* amorphous In-Zn-O with In:Zn = 1:2, In atom (bonded to 6 O; 3.95 Å from the defect) at interstitial H (charge +1; as a hydroxyl; nearest metals Zn at 2.3 Å, Zn at 2.4 Å, In at 2.5 Å, Zn at 2.5 Å and Zn at 2.6 Å): r2SCAN (remark: such values missed their lab check, which had only other elements; a learned potential made the glass) indium-115 quadrupolar coupling C_Q 218 MHz, η_Q 0.61
* a-InGaZnO (In:Ga:Zn = 3:1:1), In atom (bonded to 6 O; 2.57 Å from the defect) at interstitial H (charge -1; as a hydroxyl; nearest metals Zn at 2.5 Å, In at 2.6 Å, In at 2.6 Å, Ga at 2.6 Å and In at 2.9 Å): LAK on r²SCAN geometries (remark: such values missed their lab check, which had only other elements; a learned potential made the glass; metals trap two of the electrons, and in HSE06 such forms are almost never as stable as charge +1; includes a lasting rearrangement of the glass) indium-115 quadrupolar coupling C_Q 140 MHz
* amorphous InGaZnO4, In atom (bonded to 5 O; to 6 O without the defect; 2.66 Å from the defect) at an O vacancy (charge +2; the missing O was bonded to 2 In and 2 Ga; nearest metals In at 2.2 Å, Ga at 2.3 Å, Ga at 2.4 Å, In at 2.7 Å and Ga at 3.3 Å): HSE06 on r²SCAN geometries (remark: such values missed their lab check, which had only other elements; a learned potential made the glass) indium-115 quadrupolar coupling C_Q -338 MHz
* a-InGaZnO (In:Ga:Zn = 1:4:1), In atom (with a share of the trapped electrons; neighbours O at 2.08, 2.17 and 2.19 Å; nearest metal Ga at 2.67 Å; 1.57 Å from the defect) at an O vacancy (charge 0; the missing O was bonded to 1 In, 1 Ga and 1 Zn; nearest metals Ga at 1.5 Å, In at 1.6 Å, Zn at 2.2 Å, Ga at 3.3 Å and Ga at 3.6 Å): r2SCAN (remark: such values missed their lab check, which had only other elements; a learned potential made the glass) indium-115 quadrupolar coupling C_Q -337 MHz, η_Q 0.48
* amorphous In-Ga-Zn oxide (In:Ga:Zn = 3:2:1), In atom (neighbours O at 2.05, 2.11, 2.11, 2.22 and 2.26 Å; nearest metal Ga at 2.91 Å; 2.28 Å from the defect) at an O vacancy (charge +2; the missing O was bonded to 1 In and 2 Ga; nearest metals In at 2.3 Å, Ga at 2.3 Å, Ga at 2.4 Å, In at 2.9 Å and In at 3.4 Å): HSE06 on r²SCAN geometries (remark: such values missed their lab check, which had only other elements; a learned potential made the glass; includes a lasting rearrangement of the glass; the sign means little, as η is near 1) indium-115 quadrupolar coupling C_Q -276 MHz, η_Q 0.97
* amorphous In-Zn-O with In:Zn = 5:1, In atom (bonded to 4 O and 1 H; to 5 O without the defect; 1.94 Å from the defect) at an O vacancy holding one H (charge +1; as H on metal; the missing O was bonded to 3 In; nearest metals In at 1.9 Å, In at 2.0 Å, In at 2.1 Å, Zn at 3.5 Å and In at 3.5 Å): LAK on r²SCAN geometries (remark: such values missed their lab check, which had only other elements; a learned potential made the glass) indium-115 quadrupolar coupling C_Q -169 MHz
* amorphous In-Ga-O with In:Ga = 1:1, In atom (bonded to 5 O; to 4 O without the defect; 2.72 Å from the defect) at interstitial H (charge -1; as a hydroxyl; nearest metals Ga at 2.6 Å, In at 2.7 Å, In at 2.9 Å, In at 2.9 Å and Ga at 2.9 Å): LAK on r²SCAN geometries (remark: such values missed their lab check, which had only other elements; a learned potential made the glass; metals trap two of the electrons, and in HSE06 such forms are almost never as stable as charge +1) indium-115 quadrupolar coupling C_Q 311 MHz
* amorphous In-Ga oxide (In:Ga = 3:1), In atom (bonded to 5 O at 2.08 to 2.19 Å), defect-free, quenched sample 5: LAK on r²SCAN geometries (remark: such values missed their lab check, which had only other elements; a learned potential made the glass) indium-115 quadrupolar coupling C_Q 211 MHz
* amorphous In2O3, In atom (bonded to 6 O; 3.95 Å from the defect) at an O vacancy with one H 2.5 Å away (charge -1; as H on metal; the missing O was bonded to 3 In; the metals nearest to the vacant site are In at 1.7 Å, In at 2.0 Å, In at 2.5 Å, In at 3.3 Å and In at 4.0 Å): HSE06 on r²SCAN geometries (remark: such values missed their lab check, which had only other elements; a learned potential made the glass; it may ionize in a larger cell; metals trap two of the electrons, and in HSE06 such forms are almost never as stable as charge +1) indium-115 quadrupolar coupling C_Q -188 MHz
* amorphous In-Zn oxide (In:Zn = 2:1), In atom (bonded to 5 O; to 6 O without the defect; 2.61 Å from the defect) at two interstitial H from a split H2 (charge 0; as one H on metal and a hydroxyl; the metals nearest to either H are Zn at 1.8 Å, In at 2.0 Å, Zn at 2.5 Å, In at 2.6 Å and In at 2.6 Å): r2SCAN (remark: such values missed their lab check, which had only other elements; a learned potential made the glass) indium-115 quadrupolar coupling C_Q 220 MHz, η_Q 0.06
* a-InGaZnO (In:Ga:Zn = 2:3:1), In atom (with a share of the trapped electrons; neighbours O at 2.18, 2.18 and 2.45 Å; nearest metal Zn at 2.77 Å; 3.02 Å from the defect) at interstitial H (charge -1; as a hydroxyl; nearest metals Zn at 2.3 Å, Ga at 2.5 Å, In at 2.7 Å, In at 3.0 Å and Ga at 3.1 Å): HSE06 on r²SCAN geometries (remark: such values missed their lab check, which had only other elements; a learned potential made the glass; it may ionize in a larger cell; metals trap two of the electrons, and in HSE06 such forms are almost never as stable as charge +1; includes a lasting rearrangement of the glass) indium-115 quadrupolar coupling C_Q 294 MHz, η_Q 0.64
* a-InGaZnO (In:Ga:Zn = 2:1:1), In atom (with a share of the trapped electrons; neighbours O at 2.10, 2.14, 2.23 and 2.36 Å; nearest metal In at 2.86 Å; 3.39 Å from the defect) at interstitial H (charge -1; as a hydroxyl; nearest metals Zn at 2.6 Å, Ga at 2.7 Å, In at 2.7 Å, In at 2.7 Å and Zn at 3.1 Å): r2SCAN (remark: such values missed their lab check, which had only other elements; a learned potential made the glass; it may ionize in a larger cell; metals trap two of the electrons, and in HSE06 such forms are almost never as stable as charge +1) indium-115 quadrupolar coupling C_Q -253 MHz, η_Q 0.35
* amorphous In-Ga-O with In:Ga = 1:5, In atom (bonded to 6 O; to 5 O without the defect; 3.28 Å from the defect) at an O vacancy holding one H (charge +1; as H on metal; the missing O was bonded to 1 In and 2 Ga; nearest metals Ga at 1.7 Å, In at 2.1 Å, Ga at 2.3 Å, Ga at 3.2 Å and Ga at 3.4 Å): LAK on r²SCAN geometries (remark: such values missed their lab check, which had only other elements; a learned potential made the glass) indium-115 quadrupolar coupling C_Q 149 MHz
* amorphous In-Ga-O with In:Ga = 2:1, In atom (bonded to 7 O at 2.06 to 2.55 Å), quenched structure 8, no defects: r²SCAN with semicore states (remark: such values missed their lab check, which had only other elements; a learned potential made the glass; the sign means little, as η is near 1) indium-115 quadrupolar coupling C_Q 186 MHz
* a-InGaZnO (In:Ga:Zn = 5:1:6), In atom (bonded to 6 O; to 5 O without the defect; 2.73 Å from the defect) at interstitial H (charge +1; as a hydroxyl; nearest metals Zn at 2.4 Å, Ga at 2.5 Å, In at 2.7 Å, In at 2.7 Å and In at 3.0 Å): r2SCAN (remark: such values missed their lab check, which had only other elements; a learned potential made the glass; includes a lasting rearrangement of the glass) indium-115 quadrupolar coupling C_Q -103 MHz, η_Q 0.65
* a-InGaZnO (In:Ga:Zn = 2:1:3), In atom (bonded to 5 O at 2.09 to 2.24 Å), quenched structure 7, no defects: r²SCAN with semicore states (remark: such values missed their lab check, which had only other elements; a learned potential made the glass) indium-115 quadrupolar coupling C_Q 316 MHz
* amorphous In-Zn-O with In:Zn = 1:5, In atom (bonded to 6 O; 2.88 Å from the defect) at interstitial H (charge +1; as a hydroxyl; nearest metals Zn at 2.4 Å, Zn at 2.4 Å, Zn at 2.5 Å, Zn at 2.8 Å and Zn at 2.8 Å): r2SCAN (remark: such values missed their lab check, which had only other elements; a learned potential made the glass) indium-115 quadrupolar coupling C_Q -147 MHz, η_Q 0.34
* a-InGaZnO (In:Ga:Zn = 1:1:4), In atom (bonded to 6 O; 3.89 Å from the defect) at an O vacancy holding two H (charge 0; as two H on metals; the missing O was bonded to 2 In and 2 Zn; nearest metals In at 2.0 Å, Zn at 2.1 Å, Zn at 2.2 Å, In at 2.9 Å and Ga at 3.1 Å): HSE06 on r²SCAN geometries (remark: such values missed their lab check, which had only other elements; a learned potential made the glass) indium-115 quadrupolar coupling C_Q 179 MHz
* amorphous In-Ga oxide (In:Ga = 1:2), In atom (bonded to 5 O; 2.58 Å from the defect) at interstitial H (charge +1; as a hydroxyl; nearest metals Ga at 2.5 Å, In at 2.6 Å, Ga at 2.6 Å, In at 2.7 Å and In at 2.9 Å): LAK on r²SCAN geometries (remark: such values missed their lab check, which had only other elements; a learned potential made the glass) indium-115 quadrupolar coupling C_Q 218 MHz
* amorphous In-Zn-O with In:Zn = 1:1, In atom (bonded to 5 O and 1 H; to 5 O without the defect; 2.07 Å from the defect) at an O vacancy holding two H (charge 0; as two H on metals; the missing O was bonded to 3 In and 1 Zn; nearest metals Zn at 1.9 Å, In at 2.1 Å, In at 2.2 Å, In at 2.8 Å and In at 3.0 Å): LAK on r²SCAN geometries (remark: such values missed their lab check, which had only other elements; a learned potential made the glass) indium-115 quadrupolar coupling C_Q -121 MHz
* a-InGaZnO (In:Ga:Zn = 4:1:1), In atom (bonded to 6 O; 2.80 Å from the defect) at interstitial H (charge -1; as a hydroxyl; nearest metals Zn at 2.5 Å, In at 2.5 Å, In at 2.7 Å, In at 2.8 Å and In at 3.0 Å): HSE06 on r²SCAN geometries (remark: such values missed their lab check, which had only other elements; a learned potential made the glass; metals trap two of the electrons, and in HSE06 such forms are almost never as stable as charge +1; includes a lasting rearrangement of the glass) indium-115 quadrupolar coupling C_Q -175 MHz
* a-InGaZnO (In:Ga:Zn = 1:1:2), In atom (bonded to 5 O; to 6 O without the defect; 2.77 Å from the defect) at an O vacancy (charge +2; the missing O was bonded to 2 In, 1 Ga and 1 Zn; nearest metals In at 2.3 Å, Zn at 2.5 Å, Ga at 2.8 Å, In at 2.8 Å and Ga at 3.0 Å): LAK on r²SCAN geometries (remark: such values missed their lab check, which had only other elements; a learned potential made the glass) indium-115 quadrupolar coupling C_Q 359 MHz
* a-InGaZnO (In:Ga:Zn = 5:1:3), In atom (bonded to 6 O at 2.09 to 2.37 Å), quenched structure 5, no defects: LAK on r²SCAN geometries (remark: such values missed their lab check, which had only other elements; a learned potential made the glass) indium-115 quadrupolar coupling C_Q -270 MHz
* a-InGaZnO (In:Ga:Zn = 1:3:2), In atom (bonded to 6 O at 2.12 to 2.24 Å), quenched structure 6, no defects: r²SCAN with semicore states (remark: such values missed their lab check, which had only other elements; a learned potential made the glass) indium-115 quadrupolar coupling C_Q 144 MHz